crystal  system  theory  shortest bond length from Cd to the ligand's O [Å]  longest bond length from Cd to the ligand's O [Å]  shortest bond length from Cd to water [Å]  longest bond length from Cd to water [Å]
uncharged aqueous species [Cd(NO<sub>3</sub>)<sub>2</sub>(H<sub>2</sub>O)<sub>4</sub>]  pentagonal bipyramidal, singlet, ligand bound by 3 O; ligand, in any protonation state: nitrate  B3LYP-D4/C-PCM with no outer waters  2.443  2.550  2.324  2.355